Calculated properties

r²SCAN predicts that Sc3ZnAl2 [P4/mmm] (-3% biaxial strain in the (110) plane) has a computed band gap of 0.00 eV.
SG4 gives Sc4Si3 [I-43d] a computed band gap of 0.00 eV.